First-principles data

## Ag2MgBaTe2F2 (P4mm, #99)
GGA-PBEsol results
remark: doubtful: the gap is so narrow that the bands may be inverted
mean electron mass: 0.06 m_e

## AlGa4Sb5 (I-4, #82)
GGA-PBEsol results
mean electron mass: 0.02 m_e